r2SCAN gives monoclinic CaY2Ni4Ga2 (space group C2/m) a field gradient Vzz (Ca) of -3.36 ×10²¹ V/m², a field gradient's asymmetry (Ca) of 0.09, a quadrupole coupling size (Ca) of 3.32 MHz, a highest NQR line (Ca) of 0.710 MHz, a field gradient Vzz (Y) of -6.16 ×10²¹ V/m² and a field gradient's asymmetry (Y) of 0.91.
r2SCAN+U gives rhombohedral La2CoMnO6 a field gradient Vzz (O) of 6.63 ×10²¹ V/m², a field gradient's asymmetry (O) of 0.25, a quadrupole coupling size (O) of 4.10 MHz and a highest NQR line (O) of 1.22 MHz.
r2SCAN+rVV10 gives triclinic C22H32CdN12O10 (space group P-1) a field gradient Vzz (Cd) of 3.30 ×10²¹ V/m² and a field gradient's asymmetry (Cd) of 0.75.
r2SCAN gives orthorhombic YMo3B7 (space group Pnma) a field gradient Vzz (Y) of 2.23 ×10²¹ V/m² and a field gradient's asymmetry (Y) of 0.60.